First-principles data

HSE12s gives Ag4 Au1 [I4/mmm] a near-Fermi-level density of states (DOS, window half-width ≈ 0.2 eV) of 0.204 states/eV per atom.
DFT (r2SCAN) gives Au3 Cr5 [P4/mmm] (remark: doubtful: it relaxed to a cell whose proportions differ from the given one's by over 8%) a near-Fermi-level density of states (DOS, window half-width ≈ 0.2 eV) of 0.519 states/eV per atom, a spin polarisation near the Fermi level of -12.28 %, an elastic stiffness c11 of 96.40 GPa, an elastic stiffness c12 of 114.6 GPa, an elastic stiffness c13 of 96.71 GPa and an elastic stiffness c33 of 164.2 GPa.
rVV10 predicts that Mn1 Se3 V1 [P21/m] (+2.25% (001) biaxial strain) has a near-Fermi-level density of states (DOS, window half-width ≈ 0.2 eV) of 0.552 states/eV per atom, a maximum local spin moment of 3.103 Bohr magnetons, a strain energy per atom of 4.256 meV/atom and an average in-plane stress (σ_xx + σ_yy)/2 (tensile > 0) of 1.494 GPa.
LAK gives WAl2 [P6422] a near-Fermi-level density of states (DOS, window half-width ≈ 0.2 eV) of 0.689 states/eV per atom.
rVV10 gives PtV2S6 [C2/m] a near-Fermi-level density of states (DOS, window half-width ≈ 0.2 eV) of 0.193 states/eV per atom.
HSEsol gives Co7 Ta2 [C2/m] (using the Hf2Co7 cell parameters) a near-Fermi-level density of states (DOS, window half-width ≈ 0.2 eV) of 0.426 states/eV per atom, a spin polarisation near the Fermi level of -14.07 % and a maximum local spin moment of 2.043 Bohr magnetons.
DFT (LDA) gives K1 O3 Ru1 [R-3] (+3% (0001) biaxial strain) (remark: doubtful: the average over energy may be far from the value at the Fermi level itself, and can even change the other way) a near-Fermi-level density of states (DOS, window half-width ≈ 0.2 eV) of 0.541 states/eV per atom.
DFT (r2SCAN) predicts that TiVMo2O6 [R3] (-1% uniaxial strain along [0001]) has a near-Fermi-level density of states (DOS, window half-width ≈ 0.2 eV) of 0.542 states/eV per atom and an applied uniaxial stress (σ > 0 for tension) of -0.218 GPa.